Simulation summary

| Formula | Space group | Theory | net spin moment [μB per atom] |
|---|---|---|---|
| Y-Re compound Y3Re | Pnma | r2SCAN | 0.04 |
| radium indium oxide (RaIn2O4) | Fd-3m | r2SCAN | 0.00 |
| BiSnSe2Br | C2/m | r2SCAN+rVV10 | 0.00 |
| potassium silver selenide (KAgSe) | P63/mmc | r2SCAN+rVV10 | 0.00 |
| InSb2O6 | P-31m | PBEsol | 0.00 |
| Zr-Nb compound Zr2Nb5 | I4/mmm | PBEsol | 0.00 |
| PbZnGeSe4 | I222 | r2SCAN | 0.00 |
| BaSb2Xe5F22 | Fmmm | r2SCAN | 0.00 |
| MoSi | P213 | r2SCAN | 0.00 |
| BaAl2TeI6 | P1 | r2SCAN | 0.00 |
| indium gallium sulfide (InGaS3) | P-3m1 | r2SCAN+rVV10 | 0.00 |
| NaSiP | R3m | PBE | 0.00 |
| GeIBr | F-43m | r2SCAN+rVV10 | 0.00 |
| Ca-In-Sn compound CaIn7Sn | Cmmm | r2SCAN | 0.00 |
| potassium sodium hydride (KNa2H3) | P-3m1 | rev-vdW-DF2 | 0.00 |
| Zr3Re3SiP2 | P-62m | PBEsol | 0.00 |
| thallium barium bromide (TlBaBr3) | R-3 | r2SCAN+rVV10 | 0.00 |
| TaNbSe2Cl2 | P3m1 | optB86b-vdW | 0.00 |
| GeTaN3 | Cc | r2SCAN | 0.00 |
| sodium magnesium chromium oxide (Na4MgCr3O12) | C2/c | r2SCAN | 0.00 |
| CaCO3 | P-1 | r2SCAN | 0.00 |
| Y2O2(CO3) | Cmcm | HSE06 | 0.00 |
| ruthenium arsenide (RuAs) | Pnma | r2SCAN+rVV10 | 0.00 |
| copper aluminum chloride (CuAlCl4) | P-42c | optB86b-vdW | 0.00 |